formula; symmetry; case; theory; remark; result
K3LaV2O8; C2/m; -; r2SCAN; -; "mass density 3.37 g/cm3; E_compound − E_competing phases 29 meV atom⁻¹; cohesive energy (E_coh) 5.53 eV/atom"
SiC: 4H-SiC with 1 B, 2 C and 1 O added, and 1 Si removed, in charge state −1, structure 59d8f7; -; -; our DFT code (PBEsol); -; E − E_start 0.85 eV
NaLaPo2; Fd-3m; -; r²SCAN+rVV10; -; average volume per atom 36.4 Å^3/atom
SiO2 with the STF topology at 310 K and 2.2 bar; -; Xe alone; VASP (rev-vdW-DF2); -; "Qst 26.5 kJ mol⁻¹; migration barrier through the crystal 1.42 RT"
Al2Ge2La; No. 164; (10-12) facet; PBE; -; work function 4.01 eV
Au3LiNa2; No. 194; (0001) facet; RPBE; -; "DFT-RPBE NH3 dissociation barrier relative to the adsorbed molecule 1.26 eV; RPBE energy barrier for dissociative chemisorption of NH3(g) 0.67 eV; RPBE energy of NH3 fragments coadsorbed on neighboring sites -0.10 eV; ETS for NH3 dissociation in RPBE 0.67 eV; adsorption energy of intact NH3 (RPBE) -0.59 eV"
sodium tetrathioarsenate (Na3AsS4); No. 114; -; r2SCAN; -; net magnetization 0.00 μB per atom
Be2SeTe4Zn3; No. 5; -; HSE06; -; E_form -0.61 eV/atom
LaNiSn; No. 62; -; r2SCAN; -; E_form -0.65 eV/atom
Ba2O3Pd; No. 71; -; r2SCAN; -; "mass density 6.78 g/cm3; E_compound − E_competing phases -72 meV atom⁻¹; cohesive energy (E_coh) 4.98 eV/atom"
NaLaS2; R-3m; -; PBEsol; -; mass density 3.78 g/cm3
Au3CsSn4; No. 164; -; PBE; -; net magnetization 0.00 μB per atom
⅔ NC + ⅓ As on the C face of 3C-SiC(111); -; -; PBEsol; -; grafting energy 0.640 eV per site
Al5CuNd3; No. 10; -; r2SCAN; -; E_form -0.48 eV/atom
Cl6DyNa3; No. 5; -; r²SCAN+rVV10; -; "mass density 2.87 g/cm3; E_compound − E_competing phases 17 meV atom⁻¹"
fluorine on the (111) surface of silicon; -; -; VASP (PBE); counted from the hydrogen-terminated face; Δ(surface stress) -0.382 N/m
CaNiN; P42/mmc; (101) surface, no spin; r2SCAN; -; γ_surf 1.48 J/m^2
AcCuTe2; No. 14; -; r2SCAN; -; E_form -1.20 eV/atom
Al3Ni2Th; No. 191; -; r2SCAN; -; E_form -0.67 eV/atom
AlAs with 40% GaAs, doped with 10^19.3 cm⁻³ Be, grown at 600 °C with anion share 1 and 10^−1 bar of hydrogen, annealed at 450 °C; -; -; our DFT code (r²SCAN); -; "log10 p (cm^-3) 19.30; chemical-potential supersaturation 0.160 eV"
Ba2Ag6S5; P-1; -; HSE06; -; calculated band gap 1.59 eV
B2CRh2U; No. 139; -; r2SCAN; -; "mass density 10.73 g/cm3; E_compound − E_competing phases -21 meV atom⁻¹; cohesive energy (E_coh) 6.62 eV/atom; N(EF) 0.27 per eV per atom"
N-doped ZnO (10^18 cm⁻³) grown at 1100 °C with an anion share of 0.3; -; -; our DFT code (r²SCAN); -; "position of the Fermi level at 300 K 1.13 eV; EA − EV 0.627 eV; log10 of the compensating charge density in cm⁻³ 17.62; chemical-potential supersaturation 0.668 eV"
scandium oxyiodide (ScOI); No. 12; (100) facet; DD-RSH-CAM, with the vacuum from r²SCAN+rVV10; -; "IP (DD-RSH-CAM) 6.59 eV; electron affinity (EA) from the DD-RSH-CAM hybrid functional 2.65 eV"
Pd3Cu/Pd(111) at +1.5% strain, 180 °C; -; -; VASP (RPBE); -; "εd − EF -1.44 eV; lowest second-layer exchange energy -0.18 eV; ν(M–CO) of atop CO 444 1/cm; desorption temperature T_des 517 K"
B11 AuTi; -; (111) facet; r2SCAN; -; work function 4.08 eV
N6ScW4; No. 162; -; r2SCAN; -; average volume per atom 10.7 Å^3/atom
CuF6Nb; No. 149; -; r2SCAN; -; E_form -2.82 eV/atom
4H-SiC, doped with 10^18.05 cm⁻³ Ga, grown at 1400 °C with anion share 1; -; -; VASP (PBEsol); in holes, at the solubility limit; log10 of the maximum achievable doping in cm⁻³ 17.89
AuMg3Pd2; No. 65; -; r2SCAN; -; average volume per atom 16.3 Å^3/atom
Li6Mg6Ge4Se13; I-43m; -; r²SCAN+rVV10; -; net magnetization 0.00 μB per atom
BaAu2I4; I41/a; -; r²SCAN+rVV10; -; E_form -0.85 eV/atom